Computed values

Y2Sc4AlGaN8 in Cmmm by PET-OMAD-S (machine-learned potential) (remark: doubtful: the cell and its end members may not have kept one structure) => mixing energy relative to YSc₂AlN₄ and YSc₂GaN₄ in the I4/mmm structure -1.839 meV/atom